Computed values

At the MS2 level, Mo (molybdenum) shows a bulk modulus B of 278 GPa. Measurements on it find a bulk modulus of 264 GPa (bcc).
According to MACE-MPA-0 (machine-learned potential), the cadmium mercury zinc sulfide CdHgZnS3 (space group P3m1, No. 156) has a bulk modulus B of 54 GPa.
According to PET-OMAD-S (machine-learned potential), Mg5SSe4 (space group I-4m2) has a bulk modulus B of 47 GPa.
According to MACE-MPA-0 (machine-learned potential), Ba2MnCrO6 (space group P4/mmm) has a bulk modulus B of 108 GPa.
According to PET-OMat-S (machine-learned potential), GeNiPdSi (space group Pm, No. 6) has a bulk modulus B of 138 GPa.
At the r2SCAN meta-GGA level, the Ti-Ni compound TiNi3 (space group Pm-3m, No. 221) (on the lattice of TiPt3) shows a bulk modulus B of 38 GPa.
At the PET-MAD-S 1.6 (machine-learned potential) level, GaIn2P2Sb (space group P3m1, No. 156) shows a bulk modulus B of 59 GPa.
At the DFT-LDA level, MoSeTe (space group P-6m2, No. 187) shows a bulk modulus B of 51 GPa.
According to GFN1-xTB (tight binding), Al2PAs (space group Pmn21) has a bulk modulus B of 69 GPa.
At the DFT (PBE) level, cubic BaZrO3 (space group Pm-3m) shows a bulk modulus B of 150 GPa.
At the SevenNet-l3i5 (machine-learned potential) level, ZnSnO3 (zinc metastannate) (space group C2/m, No. 12) shows a bulk modulus B of 72 GPa.
According to DFT (PBE), phenacite-type germanium nitride has a bulk modulus B of 174 GPa. Experimentally, Ge3N4 (P63/m) has a bulk modulus of 218 GPa (β).